{"formula": "Na2CdSiSe3S", "sg": "Cm", "xc": "PBEsol", "enthalpy of mixing ΔH_mix from the I-42m end members Na2CdSiSe4 and Na2CdSiS4 [meV/atom]": 1.808, "reciprocal of the direction-averaged inverse hole effective mass [mₑ]": 0.774}